First-principles data

a-InGaZnO (In:Ga:Zn = 5:1:6), O atom (bonded to 2 In and 1 Zn at 1.95 to 2.18 Å), defect-free, quenched sample 1 by LAK on r2SCAN geometries (remark: such values missed their lab check; a learned potential made the glass) → C_Q (e²qQ/h) of ¹⁷O 4.99 MHz
amorphous In-Ga-Zn oxide (In:Ga:Zn = 1:1:2), O atom (bonded to 2 Ga and 1 Zn; 3.56 Å from the defect) at interstitial H (charge -1; as a hydroxyl; nearest metals Zn at 2.4 Å, Ga at 2.6 Å, Ga at 2.7 Å, Zn at 3.0 Å and Ga at 3.0 Å) by HSE06 on r2SCAN geometries (remark: such values missed their lab check; a learned potential made the glass; metals trap two of the electrons, and in HSE06 such forms are almost never as stable as charge +1) → C_Q (e²qQ/h) of ¹⁷O 5.51 MHz